[r2SCAN+rVV10] layered hexagonal (held flat) AlN with B on 20.8% of the cation sites, stress-free, one quasi-random Al38B10N48 cell: effective number of nearest neighbors of Al = 3.9, average bond length of Al = 1.885 angstrom, effective number of nearest neighbors of B = 3.0, average bond length of B = 1.541 angstrom, effective number of nearest neighbors of N = 2.9, average bond length of N = 1.732 angstrom